compound; symmetry; system; method; result
Fe6Si2B; P-62m; -; DFT (r2SCAN); net magnetic moment μ 1.48 μB/atom
Ag2HgSiTe3Se; Cm; (110) surface; r2SCAN+rVV10; surface energy 0.36 J/m2